First-principles data

When a single gas-phase pair of neutral Ga and Ge atoms (lowest electronic state found, relative to the separate atoms) is calculated with scalar-relativistic CCSD(T) (remark: not checked against measurements), the interatomic potential at 0.7 Å is 507.5 eV, the interatomic potential at 0.8 Å is 297.3 eV, the interatomic potential at 0.9 Å is 171.1 eV, the interatomic potential at 1 Å is 102.2 eV, the interatomic potential at 1.1 Å is 63.00 eV and the interatomic potential at 1.2 Å is 39.66 eV.